Calculated properties

compound  symmetry  system  method  remark  result
amorphous In2O3  -  In atom (bonded to 5 O; 3.60 Å from the defect) at interstitial H (charge +1; as a hydroxyl; nearest metals In at 2.6 Å, In at 2.8 Å, In at 2.9 Å, In at 3.2 Å and In at 3.3 Å)  HSE06 on r²SCAN geometries  such values missed their lab check, which had only other elements; a learned potential made the glass  ¹¹⁵In quadrupolar coupling constant C_Q 293 MHz
formation of adsorbed 1,3-cyclohexadiene and H* from cyclo[CH2CH2CH2CHCHCH]* on Co(0001)  -  chd: 1,3-cyclohexadiene  r²SCAN+rVV10//rev-vdW-DF2  the same calculation in rev-vdW-DF2 missed its lab check  reaction barrier measured from the adsorbed reactant 0.20 eV
Cu  Fm-3m  cleavage through a sheet of Se on Cu sites in the (111) plane, 4.52 Se per nm² or 1 per 4 primitive cells of the plane, neutral cell, cut between atomic planes 2.06 Å apart  DFT (r2SCAN)  not checked against measurements  change in unrelaxed cleavage energy per Se atom with respect to the pristine crystal -1.59 eV; ideal cleavage strength (rigid separation) 14.2 GPa; relative change in cohesive strength (peak traction) vs. the pure crystal -36.3 %
the aqueous equilibrium [RuO2F(OH)(H2O)] + HF ⇌ [RuO2F2(H2O)] + H2O  -  -  LC-ωPBE-D3(BJ)/SMD//B3LYP-D4 with no outer waters  not checked against measurements, and ωB97M-V/SMD's mean absolute error on binding constants is 8.1 log units  logarithm of the equilibrium constant (log_10 K) at 25 °C 0.1
cubic platinum dialuminide  Fm-3m  Al vacancy  r²SCAN + transition-state theory with r²SCAN vibrations  this method missed its lab check on diffusion in compounds  lg D of the migrating defect, D in cm² s⁻¹, 300 °C -10.8
gas-phase dissociative ionization e⁻ + MoOCl(OMe) → MoO(OMe)⁺ + Cl + 2 e⁻  -  -  PBE0-D3(BJ)//ωB97X-D3(BJ)  not checked against measurements  0 K thermochemical limit for the reaction 12.00 eV
pristine Ru(0001)  -  full inhibitor layer of benzenethiol (bound by PhSH → C6H5* + S* + ½ H2), 1.57 nm² cell, 1.9 molecules per nm²  r²SCAN+rVV10  the first product reacted further; this form may be reached only by further steps  mean C–Ru bond distance between adsorbate and surface 2.27 angstrom; mean q_B of the largest adsorbed fragment of each molecule -0.60 e; shift in the slab cell's dipole moment on inhibitor coverage, relative to the uninhibited surface (positive end towards vacuum counted as positive) 0.86 e Å
gaseous Ta2(OiPr)8(OMe)2  -  from the crystal with space group P-1, 1 formula unit per primitive cell  rev-vdW-DF2  -  dipole moment magnitude 0.00 D; lowest vibrational frequency in the harmonic approximation 22 1/cm; mean Ta–O bond distance 1.999 angstrom; mean bridged Ta-Ta distance 3.496 Å
anatase TiO2 co-doped with 1 Al substituting for Ti and 1 interstitial H per 8 formula units  -  lowest arrangement found, stress-free, space group P1, the ideal anatase cell's axes a ≤ b  DFT-PBEsol  the same calculation in PBEsol on the r2SCAN+rVV10 structure missed its lab check  electronic contribution to the permittivity along a 6.35; optical dielectric constant along the b axis 6.19; optical-frequency dielectric constant for E ∥ c 5.67
gaseous InF3(C2H4)  -  name: (ethylene)trifluoroindium  B2GP-PLYP-D3(BJ)//ωB97X-D3(BJ)  not checked against measurements  ionisation energy (vertical) 12.39 eV; adiabatic IP (cation undergoes rearrangement) 10.31 eV; vertical EA 0.37 eV; adiabatic EA 1.90 eV; vertical electron detachment energy of the anion 3.22 eV
pristine Rh(111) surface  -  reaction AlCl3 → AlCl2* + Cl* (dissociative adsorption), 0.99 nm² cell  r²SCAN+rVV10  r2SCAN+rVV10's magnetism here may be an artefact  Bader charge of the reacting Al atom at the transition state 2.31 e; Bader charge of the reacting Cl atom at the transition state -0.57 e
gallium zinc oxide (amorphous, 1 Ga per 5 Zn)  -  Ga atom (bonded to 4 O; 4.00 Å from the defect) at an O vacancy holding one H (charge +1; as H on metal; the missing O was bonded to 1 Ga and 2 Zn; nearest metals Ga at 1.9 Å, Zn at 2.0 Å, Zn at 2.6 Å, Zn at 2.8 Å and Zn at 2.9 Å)  DFT (r2SCAN)  not checked against measurements; a learned potential made the glass; includes a lasting rearrangement of the glass; without the cell's charged background, about 0.2 eV higher per unit of positive charge; with the core hole its sign may differ  initial-state ΔBE(Ga 1s) vs. the Ga mean in the defect-free film -0.25 eV; initial-state Ga 1s core-level binding energy shift relative to the same atom in the defect-free structure -0.01 eV
m-zirconia  -  interstitial O paired with interstitial H, charge -1, C1 symmetry, local vibrational mode: the highest of 3, mainly a stretch of O-H  DFT (r2SCAN)  the neighbours' giving way would lower it by roughly 2%  single-mode anharmonic fundamental ν_01 3449 1/cm; first overtone ν_02 (anharmonic) 6680 1/cm; anharmonic fundamental frequency with H replaced by D 2550 1/cm; frequency ratio r = ω_H/ω_D including anharmonicity 1.352; relative anharmonic shift from the harmonic wavenumber -5.5 %
indium gallium oxide (amorphous, 1 In per 5 Ga)  -  Ga atom (bonded to 5 O; 2.55 Å from the defect) at interstitial H (charge -1; as a hydroxyl; nearest metals Ga at 2.6 Å, Ga at 2.6 Å, Ga at 2.7 Å, Ga at 2.8 Å and Ga at 2.8 Å)  LAK on r²SCAN geometries  such values missed their lab check; a learned potential made the glass; metals trap two of the electrons, and in HSE06 such forms are almost never as stable as charge +1; includes a lasting rearrangement of the glass  gallium-71 quadrupolar coupling C_Q 11.4 MHz
4H-silicon carbide  P6_3mc  Si vacancy paired with Ti on the Si site, 4H polytype, charge -3, spin 1/2, on the hexagonal site of Si and the quasi-cubic site of Si, about C1 symmetry, nucleus: Ti with 4 C at 1.85 to 2.19 Å, part of the defect, 4.32 Å from the atom with the most spin  r²SCAN on HSE06 geometries  transition-metal guests' couplings missed their lab check; in a test radical the isotropic part was over 25% off the all-electron value  A_iso(⁴⁷Ti) -0.12 MHz; A_dip(⁴⁷Ti) (A∥ = A_iso + 2A_dip) -0.19 MHz
interstitial H near the a-Al2O3/a-InGaZnO4 interface  -  0.1 Å into the amorphous Al2O3 from interface 2, bonded to 1 O at charge +1, bonded to 1 Ga at charge -1  TASK  one site in one model; shallow levels aren't counted; its depth differs with its charge  equilibrium charge state over the entire bandgap of amorphous InGaZnO4 1 e
zinc-blende boron phosphide  F-43m  Mg on the B site  hybrid DFT (HSE06)  not checked against measurements  emission linewidth at 300 K for electron capture by the 0 charge state 0.27 eV
amorphous In-Ga-Zn oxide (In:Ga:Zn = 1:3:6)  -  O atom (bonded to 1 Ga and 3 Zn; 3.51 Å from the defect) at interstitial H (charge -1; as a hydroxyl; nearest metals Zn at 2.4 Å, Zn at 2.4 Å, Zn at 2.6 Å, Ga at 2.7 Å and Ga at 2.8 Å)  DFT (r2SCAN)  not checked against measurements; a learned potential made the glass; metals trap two of the electrons, and in HSE06 such forms are almost never as stable as charge +1; includes a lasting rearrangement of the glass; without the cell's charged background, about 0.2 eV higher per unit of positive charge; with the core hole its sign may differ  initial-state ΔBE(O 1s) vs. the O mean in the defect-free film -0.36 eV; initial-state O 1s core-level binding energy shift relative to the same atom in the defect-free structure -0.41 eV
amorphous oxide with a metal composition of In:Ga:Zn = 1:3:2  -  O atom (bonded to 2 In and 2 Ga at 1.91 to 2.18 Å), defect-free, quenched sample 5  r²SCAN with semicore states  such values missed their lab check; a learned potential made the glass  ¹⁷O quadrupolar coupling constant C_Q -0.73 MHz
one Mg atom on free-standing monolayer h-BN with a six-atom hole (one ring)  -  where it lands  r²SCAN+rVV10  this method missed its lab check  absolute out-of-plane displacement from the sheet mid-plane 0.00 angstrom
amorphous oxide with a metal composition of In:Ga:Zn = 3:2:1  -  O atom (bonded to 1 In and 2 Ga at 1.83 to 2.24 Å), defect-free, quenched sample 1  r²SCAN with semicore states  such values missed their lab check; a learned potential made the glass  ¹⁷O quadrupolar coupling constant C_Q 4.17 MHz
wet-etch reaction in which aqueous HF2⁻ breaks the Si-Si bond of silicon modeled as a Si(SiH3)2F-SiH3 cluster  -  3 further explicit waters, etchant at 1 mol/L, associative path  ωB97M-V/SMD//B3LYP-D4  this method missed its lab check  G_rel of the reactant complex (RC) at 25 °C, with the infinitely separated reactants set to zero 13.3 kJ mol⁻¹; ΔG(INT) vs. separated reactants (adduct, 25 °C) 13.1 kJ mol⁻¹; Gibbs energy of the second transition state relative to the separated reactants (Si-F forms, Si-Si breaks and 2 H transfers, 25 °C) 72.9 kJ/mol; G(product complex) − G(separated reactants) at 25 °C -107.8 kJ mol⁻¹
Cs single atom on defective free-standing 1H-MoS2 monolayer with one missing Mo atom  -  -  HSE06+rVV10 on r²SCAN+rVV10 geometries  not checked against measurements  energy barrier for passing through the monolayer from the landing site 5.02 eV
Σ9 (111)/(-1-15)[1-10] asymmetric tilt grain boundary in bcc W  -  -  RPBE  not checked against measurements  separation work 4.39 J/m^2
indium zinc oxide (amorphous, 1 In per 1 Zn)  -  Zn atom (neighbours O at 1.84, 1.89 and 2.01 Å; nearest metal Zn at 2.82 Å; 2.4 Å from the defect) at an O vacancy (charge +1; the missing O was bonded to 1 In and 3 Zn; nearest metals In at 1.7 Å, Zn at 2.2 Å, Zn at 2.4 Å, Zn at 2.9 Å and Zn at 3.3 Å)  LAK on r²SCAN geometries  not checked against measurements; a learned potential made the glass; it may ionize in a larger cell; the isotropic part lacks core polarization; this form is never the stable one in HSE06  ⁶⁷Zn isotropic hf coupling 1.8 MHz; ⁶⁷Zn hyperfine principal value (smallest in magnitude) -0.2 MHz; intermediate-magnitude ⁶⁷Zn A-tensor principal component -5.3 MHz; ⁶⁷Zn HFC tensor principal value of greatest magnitude 11.0 MHz
free-standing brookite TiO2(001) slab with 6 cation layers  -  indexed on a 9.2 × 5.4 × 5.1 Å cell, with 3 H2O taken up on each face per 50 Å² cell  r²SCAN+rVV10  not checked against measurements  average bond distance in metal layer 1 counting inward from the surface (mean of top and bottom) 1.924 angstrom; average bond distance in metal layer 2 counting inward from the surface (mean of top and bottom) 1.940 angstrom; average bond distance in metal layer 3 counting inward from the surface (mean of top and bottom) 1.943 angstrom
zinc-blende InP  F-43m  C on P's site, charge -1, no free-carrier scattering  HSE06 (partly with r²SCAN force constants) + T-matrix and Boltzmann transport  the same calculation in r2SCAN missed its lab check on dopants that give free carriers; the defect's scattering is probably a little low  κ_L at 300 K with 1 × 10¹⁷ defects/cm³ 71.7 W m⁻¹ K⁻¹; phonon thermal conductivity at 300 K and a defect density of 1 × 10¹⁸ cm⁻³ 71.1 W m⁻¹ K⁻¹; κ_lat(300 K) at a defect concentration of 1×10¹⁹ cm⁻³ 66.5 W m⁻¹ K⁻¹; lattice thermal conductivity at 300 K for a defect concentration of 1 × 10²⁰ cm⁻³ 46.1 W m⁻¹ K⁻¹; phononic thermal conductivity at 300 K with 1 × 10²¹ defects per cubic centimetre 21.9 W m⁻¹ K⁻¹
H2/θ-CuAl2(001) (Al termination, N(CH3)2 precoverage 4.8 nm⁻²)  -  1.46 nm² cell  RPBE//rev-vdW-DF2  the same calculation in rev-vdW-DF2 missed its lab check on clean surfaces; the surface itself rearranges; the search may have missed a lower arrangement of the layer  energy of adsorption (negative = exothermic) 0.01 eV; change in adsorption energy relative to the clean surface (positive = weaker binding) 0.00 eV
the reaction SiClN(CH3)2* → N(CH3)2* + SiCl* on Ni/Si-terminated NiSi(111)  -  -  harmonic transition-state theory on rev-vdW-DF2  this method missed its lab check on barriers; the surface itself rearranges; the saddle has no imaginary mode on a rigid slab; the barrier may be too low, as DFT didn't follow the whole path  log10 of the forward rate constant in s⁻¹ at 200 °C 8.6; log10 of the forward rate constant in s⁻¹ at 300 °C 9.4; log10 of the forward rate constant in s⁻¹ at 400 °C 9.9
gaseous MoF(OH)  -  name: fluoro(hydroxo)molybdenum  ωB97X-D3(BJ)  -  ZPE 0.395 eV
aqueous-phase rupture of the Si–O linkage by the OH⁻ ion in titanium silicate modeled as the cluster Si(OH)3-OTi(OH)3  -  3 further explicit waters, etchant at 1 mol/L, associative path  ωB97M-V/C-PCM//B3LYP-D4  this method missed its lab check; the metal has fewer neighbors than in many solids, so may react far more easily than its film; the metal may hold too few waters; forms with a further bridge, which can be much lower, were left out  Gibbs free energy of activation ΔG‡ at 25 °C for the greatest climb from the reactants or any previously reached minimum 87.2 kJ mol⁻¹; log10 of the Eyring rate constant per bond (s⁻¹) at 25 °C and 1 M etchant -2.5
bare molybdenum(110) versus amorphous SiO2, OH coverage 4.1 nm⁻²  -  initial uptake of tricarbonyl(cycloheptatriene)molybdenum after the inhibitor 3-hexyne (100 Pa; a full layer wherever it stays), precursor at 10 Pa  transition-state theory on r²SCAN+rVV10 (no better than guessing on published processes)  this method missed its lab check on sticking probabilities; first steps on ideal surfaces, not a film's selectivity; one patch of a glass that a learned potential made; the limits are for a further step that takes 1 s or no time; the slab has a lower form; this approach missed its lab check on selectivity; uptake on Mo(110) is rough; uptake on SiO2 may be too low  lower bound on the base-10 logarithm of the uptake rate on Mo(110) relative to SiO2 at 250 °C -16.3; lower bound on the base-10 logarithm of the uptake rate on Mo(110) relative to SiO2 at 350 °C -14.1; upper limit of the common logarithm of the uptake rate on Mo(110) divided by that on SiO2, 250 °C -13.6; upper limit of the common logarithm of the uptake rate on Mo(110) divided by that on SiO2, 350 °C -9.8